DFT results

r2SCAN on HSE06 geometries gives Zr on Hf's site next to interstitial O in monoclinic HfO2 in P21/c (charge -1, spin 1/2, about C1 symmetry, nucleus: O with 1 O at 2.03 Å and 3 Hf at 2.08 to 2.20 Å, 2.03 Å from the atom with the most spin) (remark: this charge is never the stable one; in a test radical the isotropic part was over 25% off the all-electron value) an isotropic ¹⁷O HFCC of -70.8 MHz and an anisotropic ¹⁷O hyperfine coupling constant b (A∥ = a + 2b) of -64.3 MHz. DD-PBE0 on HSE06 geometries gives W<sub>Zr</sub> in monoclinic zirconium(IV) oxide in P2<sub>1</sub>/c, monoclinic (charge -1, spin 3/2, about C1 symmetry, nucleus: O with 3 Zr at 2.14 to 2.25 Å and 1 W at 2.15 Å, 2.15 Å from the atom with the most spin) an isotropic ¹⁷O HFCC of 1.26 MHz, an anisotropic ¹⁷O hyperfine coupling constant b (A∥ = a + 2b) of 1.24 MHz, an electric quadrupole interaction constant eQV_zz/h of O-17 of -1.72 MHz and a ∫(ρ↑ − ρ↓) dV over the atom's Voronoi cell of 0.078 electrons.